Simulation summary

crystal & case & functional & remark & result \\
\hline
H$_2$O* → OH* + H* step on the (10-15) facet of Ru precovered with 1.2 DMPD per nm² & 1.69 nm² cell, dmpd: 2,4-dimethylpentadienyl & optB88-vdW//rev-vdW-DF2 & the same calculation in rev-vdW-DF2 missed its lab check on clean surfaces' barriers & activation barrier from the adsorbed reactant 0.62 eV; reverse activation barrier from the separately adsorbed products 1.42 eV \\
H-transfer step from adsorbed CHCHCCHCHCHO to the Rh(100) surface, CHCHCCHCHCHO* → CHCHCCHCHCO* + H* & - & RPBE//rev-vdW-DF2 & - & activation barrier from the adsorbed reactant 0.17 eV \\
dissociation of adsorbed CH$_3$OH into adsorbed CH$_2$OH and H on C$_6$H$_6$-precovered Mo(321) (1.2 C$_6$H$_6$ per nm²) & slab area 1.67 × 10⁻¹⁴ cm² per cell & rev-vdW-DF2 & this method missed its lab check on clean surfaces' barriers & activation barrier from the adsorbed reactant 0.64 eV; reverse activation barrier from the separately adsorbed products 1.26 eV \\
reaction Ir(acac)3* → Ir(CH$_3$C(O)CC(CH$_3$)O)(acac)2* + H* on Ir(111) precovered with 11.2 Al per nm² & 1.61 nm² cell, acac: acetylacetonate & optB88-vdW//rev-vdW-DF2 & the same calculation in rev-vdW-DF2 missed its lab check on clean surfaces' barriers; the surface itself rearranges; the layer rearranges into a higher form than its reference, and a lower one may exist; the search may have missed a lower arrangement of the layer & activation barrier from the adsorbed reactant 1.33 eV \\